Computed values

BiSbTe<sub>3</sub> (space group P2/m, no. 10), Ba<sub>Sb</sub>, an ordered alloy / HSE06 (remark: this method missed its lab check) / maximum stable charge state, q<sub>max</sub> 0.00 e / minimum stable charge q<sub>min</sub> -1 e
a-SiO<sub>2</sub> terminated by OH at an areal density of 4.1 nm⁻², band of the umbrella of CH3 bonded to O (3 modes per cell) at the reacting site before the step O-H* + O-Hf(OMe)3* → (O)2Hf(OMe)2* + MeOH (earlier: Hf(OMe)4 monomer binds at O-H and loses OMe as MeOH), 1.5 nm² cell / PBEsol (remark: not checked against measurements; one small patch, and a learned potential made the glass; rough, from few k-points) / in-plane IR intensity per cell (x + y) 4.1 km/mol